DFT results

r2SCAN predicts that interstitial H (charge 0; as H on metal; nearest metals Zn at 1.8 Å, Zn at 1.8 Å, Zn at 3.4 Å, Zn at 3.4 Å and Ga at 3.5 Å) in underdense amorphous InGaZnO4 of density 5.53 g/cm³ (remark: not checked against measurements; a learned potential made the glass; this form is never the stable one in HSE06) has an RMS field spread σ_B of the whole In, Ga and H EPR hyperfine pattern about its center of gravity of 16.5 mT, an rms EPR linewidth ΔB_rms (whole pattern, In, Ga and H hyperfine structure, top-contributing nucleus left out) of 3.7 mT and a participation ratio (PR) of the spin density as a fraction of a roughly 170-atom cell of 0.041.